Computed values

[r2SCAN+rVV10] HfSn₂SSe₅ (space group #156), uniaxially strained by +1.5% along [1-100]: atomic volume = 25.8 Å^3/atom
[HSE06 hybrid DFT] Sr₄ZnCdSi₄O₂S₁₂ (space group #81): atomic volume = 23.1 Å^3/atom
[DFT (PBEsol)] Mn₈CoNi₃Al₄ (space group #215), uniaxially strained by +0.8% along [110] (remark: doubtful): atomic volume = 11.5 Å^3/atom
[HSE06 hybrid DFT] LaHfSbO₆ (space group #149), (11-20) biaxial strain, ε = +1%: atomic volume = 14.5 Å^3/atom
[r2SCAN meta-GGA] K₂GeI₄ (space group #139): atomic volume = 43.2 Å^3/atom
[optB88-vdW] La₄Sn₃ (space group #148): atomic volume = 33.6 Å^3/atom
[SevenNet-0 (machine-learned potential)] Ag₅SnSb (space group #123) (remark: doubtful: it relaxed to a cell whose proportions differ from the given one's by over 8%): atomic volume = 21.5 Å^3/atom
[r2SCAN+D3(BJ)] C₂F₆Se (space group #11), at 1.5 GPa (remark: doubtful: two programs disagree under rev-vdW-DF2): atomic volume = 12.6 Å^3/atom